First-principles data

BeZn$_3$Se$_4$ [No. 6] (+2.4% biaxial strain parallel to (010), zero out-of-plane strain) was studied in r²SCAN0, where its computed band gap E$_g$ equals 3.60 eV.
SrCaZn2Te2O10 [C2] was studied in AM05+U, where its computed band gap E$_g$ equals 2.12 eV.
Sr4Te3 [R-3m] was studied in MS1, where its computed band gap E$_g$ equals 0.00 eV.
Within TPSSh, Hg$_3$ZnS$_3$Te [No. 160] is found to have a computed band gap E$_g$ of 0.56 eV.